At the r2SCAN meta-GGA level, Fe5Co3 (space group P2/m) shows an electronic density of states at the Fermi level N(EF) of 0.37 per eV per atom.
According to r2SCAN meta-GGA, intermetallic SrAu2Ga2 (space group I4/mmm) has an electronic density of states at the Fermi level N(EF) of 0.47 per eV per atom.
According to r2SCAN meta-GGA, intermetallic Zr2Ti2In3 (space group Cmmm) has an electronic density of states at the Fermi level N(EF) of 0.50 per eV per atom.
At the r2SCAN meta-GGA level, intermetallic PaPu2Zn6 (space group R-3m) shows an electronic density of states at the Fermi level N(EF) of 0.41 per eV per atom.
At the r2SCAN meta-GGA level, intermetallic Hf8Ni3Ag (space group P4/mmm) shows an electronic density of states at the Fermi level N(EF) of 0.66 per eV per atom.
According to r2SCAN meta-GGA, EuOsRhSi2 (space group I-4m2) has an electronic density of states at the Fermi level N(EF) of 0.62 per eV per atom.
At the r2SCAN meta-GGA level, intermetallic CaPdSn6 (space group Amm2) shows an electronic density of states at the Fermi level N(EF) of 0.42 per eV per atom.
At the r2SCAN meta-GGA level, Sc5Sn2Bi (space group I4/mcm) shows an electronic density of states at the Fermi level N(EF) of 0.79 per eV per atom.